Ag3Au6In (P21/m) was studied in r²SCAN, where its field gradient Vzz (In) equals -4.24 ×10²¹ V/m², its field gradient's asymmetry (In) equals 0.65, its quadrupole coupling size (In) equals 79.2 MHz and its highest NQR line (In) equals 12.7 MHz.